Calculated properties

Q: What does r2SCAN+rVV10 give for an inhibitor layer of butanethiol (bound by BuSH → C4H9S* + ½ H2) on bare ruthenium(101̄0) (0.92 nm² cell, 1.1 molecules per nm²) (remark: its electronic state is in doubt)?
A: The mean length of the S-Ru bonds to the surface is 2.35 Å, the mean Bader charge of a molecule's largest adsorbed fragment is -0.28 e and the change in the cell's dipole moment from the uninhibited surface (positive if its positive end points outward) is 0.41 e Å.